[HSE03] Fe5PtPd3Ni (P4mm): magnetic moment = 1.84 Bohr magnetons per atom
[PET-OMat-S (machine-learned potential)] Fe4Co8SiGe3 (Pm-3m): transverse sound velocity v_t of the polycrystalline aggregate = 2.778 km/s, Debye temperature from elastic wave velocities = 409.8 K
[HISS+SOC] layered perovskite Sr2RuO4 (I4/mmm), (100) face, 9.6 Å film (remark: doubtful): calculated E_gap = 0.38 eV
[r2SCAN] ordered GaP0.5As0.5 (P2_1/m), (010) face, 13.7 Å film: ionization potential (IP) = 5.07 eV
[optB86b-vdW] Zn2Sn2P3Sb (C2): calculated width of the largest electronic gap close to E_F = 0.267 eV, calculated energy of the lowest unoccupied state relative to the highest occupied state = 0.267 eV
[HSE06] KNO2 (P21/c), (010) surface, 4.8 Å film: average distance from each atom to its closest neighbor = 1.596 Å, vertical distance between the film's topmost and bottommost nuclei = 3.166 Å, smallest interatomic separation = 1.235 Å
[PBEsol] BaIrP (P213): average DOS within approximately ±0.4 eV of the Fermi level = 0.308 states/eV per atom
[PBEsol] Cu4TiTe4 (I-42m), neutral point defect Li_i, 36-atom cell, from the pure elements: formation energy E_f = -0.44 eV